DFT results

Q: What does r2SCAN meta-GGA give for tetragonal Ge1 Mg2 S4 (space group I$\bar{4}$2m, #121)?
A: The average QTAIM charge of Mg is 1.68 e, the average QTAIM charge of Ge is 1.46 e and the average QTAIM charge of S is -1.21 e.

Task: estimate the r2SCAN meta-GGA result for orthorhombic Ag2 Y1 Zn1 (space group Cmcm, #63).
Answer: average QTAIM charge of Y 1.69 e, average QTAIM charge of Ag -0.70 e and average QTAIM charge of Zn -0.28 e

Task: estimate the r2SCAN meta-GGA result for cubic Pt1 Zn2 Zr1 (space group F$\bar{4}$3m, #216).
Answer: average QTAIM charge of Zr 1.61 e, average QTAIM charge of Pt -1.68 e and average QTAIM charge of Zn 0.03 e

Task: estimate the r²SCAN+rVV10 result for monoclinic Br2 Cl4 Hf1 Tl2 (space group C2/m, #12).
Answer: average QTAIM charge of Tl 0.78 e, average QTAIM charge of Hf 2.43 e, average QTAIM charge of Br -0.63 e and average QTAIM charge of Cl -0.69 e

Q: What does r2SCAN meta-GGA give for monoclinic Fe1 Se4 V2 (space group C2/m, #12)?
A: The average QTAIM charge of Fe is 1.02 e, the average QTAIM charge of V is 1.34 e and the average QTAIM charge of Se is -0.92 e.

Q: What does r2SCAN meta-GGA give for rhombohedral Cu8 S3 Se3 (space group R$\bar{3}$m, #166)?
A: The average QTAIM charge of Cu is 0.54 e, the average QTAIM charge of Se is -0.60 e and the average QTAIM charge of S is -0.84 e.

Q: What does r2SCAN meta-GGA give for rhombohedral Ba1 Cu1 Rh1 Zn1 (space group R3m, #160)?
A: The average QTAIM charge of Ba is 1.19 e, the average QTAIM charge of Rh is -0.96 e, the average QTAIM charge of Cu is -0.26 e and the average QTAIM charge of Zn is 0.03 e.

Q: What does r²SCAN+rVV10 give for tetragonal As3 Cr2 Cu2 O1 (space group P4/nmm, #129)?
A: The average QTAIM charge of Cr is 1.24 e, the average QTAIM charge of Cu is 0.16 e, the average QTAIM charge of As is -0.50 e and the average QTAIM charge of O is -1.29 e.

Task: estimate the r2SCAN meta-GGA result for tetragonal Ga2 In2 La1 (space group I4/mmm, #139).
Answer: average QTAIM charge of La 1.40 e, average QTAIM charge of In -0.11 e and average QTAIM charge of Ga -0.59 e

Task: estimate the r2SCAN meta-GGA result for MgCo2B2 (space group Fddd).
Answer: average QTAIM charge of Mg 1.66 e, average QTAIM charge of Co -0.44 e and average QTAIM charge of B -0.39 e

Task: estimate the r2SCAN meta-GGA result for monoclinic Ca7 Ge2 N9 Nb1 (space group P2$_1$/m, #11).
Answer: average QTAIM charge of Ca 1.48 e, average QTAIM charge of Ge 1.84 e, average QTAIM charge of Nb 2.24 e and average QTAIM charge of N -1.81 e

Q: What does r2SCAN meta-GGA give for wurtzite-derived ZnTiN$_2$?
A: The average QTAIM charge of Zn is 1.13 e, the average QTAIM charge of Ti is 2.04 e and the average QTAIM charge of N is -1.59 e.

Q: What does r²SCAN+rVV10 give for monoclinic Ir1 La4 Se2 Te1 (space group P2/m, #10)?
A: The average QTAIM charge of La is 1.55 e, the average QTAIM charge of Ir is -2.07 e, the average QTAIM charge of Te is -1.34 e and the average QTAIM charge of Se is -1.40 e.

Q: What does r2SCAN meta-GGA give for orthorhombic Co3 Fe3 Si2 (space group Pmmm, #47)?
A: The average QTAIM charge of Fe is 0.21 e, the average QTAIM charge of Co is -0.31 e and the average QTAIM charge of Si is 0.16 e.

Q: What does r2SCAN meta-GGA give for hexagonal In1 Ni1 Sc1 (space group P$\bar{6}$2m, #189)?
A: The average QTAIM charge of Sc is 1.53 e, the average QTAIM charge of Ni is -1.13 e and the average QTAIM charge of In is -0.39 e.

Task: estimate the r2SCAN meta-GGA result for rhombohedral Ni2 Pt3 (space group R$\bar{3}$m, #166).
Answer: average QTAIM charge of Ni 0.44 e and average QTAIM charge of Pt -0.30 e

Task: estimate the r²SCAN+rVV10 result for monoclinic C$_9$H$_7$NOS$_2$ (space group P2$_1$/c, #14).
Answer: average QTAIM charge of C 0.16 e, average QTAIM charge of H 0.10 e, average QTAIM charge of O -1.22 e, average QTAIM charge of N -1.30 e and average QTAIM charge of S 0.20 e

Q: What does r²SCAN+U give for grattarolaite (Fe$_3$O$_3$(PO$_4$))?
A: The average QTAIM charge of Fe is 1.95 e, the average QTAIM charge of P is 3.90 e and the average QTAIM charge of O is -1.39 e.

Q: What does r2SCAN meta-GGA give for monoclinic N6 Ta3 Zr1 (space group P2$_1$/m, #11)?
A: The average QTAIM charge of Zr is 2.26 e, the average QTAIM charge of Ta is 2.58 e and the average QTAIM charge of N is -1.67 e.

Task: estimate the r2SCAN meta-GGA result for tetragonal Mg4 Pt5 Zr1 (space group P4/mmm, #123).
Answer: average QTAIM charge of Mg 1.62 e, average QTAIM charge of Zr 1.61 e and average QTAIM charge of Pt -1.62 e

Q: What does r2SCAN meta-GGA give for HfMo2 (space group I4/mmm)?
A: The average QTAIM charge of Hf is 1.09 e and the average QTAIM charge of Mo is -0.54 e.

Task: estimate the r²SCAN+rVV10 result for SrLaAuTe3 (space group Cmcm).
Answer: average QTAIM charge of Sr 1.50 e, average QTAIM charge of La 1.73 e, average QTAIM charge of Au -0.45 e and average QTAIM charge of Te -0.93 e

Q: What does r²SCAN+rVV10 give for monoclinic Am1 Br6 Rb2 (space group C2/m, #12)?
A: The average QTAIM charge of Rb is 0.88 e, the average QTAIM charge of Am is 1.93 e and the average QTAIM charge of Br is -0.61 e.

Q: What does r2SCAN meta-GGA give for tetragonal Cr1 Ir1 Rh2 (space group P4/mmm, #123)?
A: The average QTAIM charge of Cr is 1.08 e, the average QTAIM charge of Rh is -0.25 e and the average QTAIM charge of Ir is -0.58 e.

Q: What does r2SCAN meta-GGA give for monoclinic Al3 C3 Nb2 Ti4 (space group C2/c, #15)?
A: The average QTAIM charge of Ti is 1.44 e, the average QTAIM charge of Nb is 1.10 e, the average QTAIM charge of Al is -0.67 e and the average QTAIM charge of C is -1.98 e.

Task: estimate the r2SCAN meta-GGA result for monoclinic Ge1 La2 Si2 (space group C2/m, #12).
Answer: average QTAIM charge of La 1.36 e, average QTAIM charge of Ge -0.92 e and average QTAIM charge of Si -0.90 e

Q: What does r2SCAN meta-GGA give for hexagonal H3 In2 O9 P3 (space group P6$_3$/m, #176)?
A: The average QTAIM charge of In is 2.13 e, the average QTAIM charge of H is -0.58 e, the average QTAIM charge of P is 3.69 e and the average QTAIM charge of O is -1.51 e.

Task: estimate the r2SCAN meta-GGA result for tetragonal Ca2 Ge4 Pt3 Rh1 (space group P$\bar{4}$m2, #115).
Answer: average QTAIM charge of Ca 1.45 e, average QTAIM charge of Rh -0.49 e, average QTAIM charge of Pt -1.20 e and average QTAIM charge of Ge 0.30 e

Task: estimate the r2SCAN meta-GGA result for CaPd4 (space group Imma).
Answer: average QTAIM charge of Ca 1.35 e and average QTAIM charge of Pd -0.34 e

Task: estimate the r²SCAN+rVV10 result for CsBaPSe4 (space group P21/m).
Answer: average QTAIM charge of Cs 0.82 e, average QTAIM charge of Ba 1.47 e, average QTAIM charge of P 0.54 e and average QTAIM charge of Se -0.71 e

Q: What does r2SCAN meta-GGA give for thiospinel CuTi2S4 (space group Fd-3m)?
A: The average QTAIM charge of Cu is 0.62 e, the average QTAIM charge of Ti is 1.80 e and the average QTAIM charge of S is -1.05 e.

Task: estimate the r2SCAN meta-GGA result for SrPdZn2Si (space group Imm2).
Answer: average QTAIM charge of Sr 1.39 e, average QTAIM charge of Pd -0.83 e, average QTAIM charge of Zn -0.10 e and average QTAIM charge of Si -0.35 e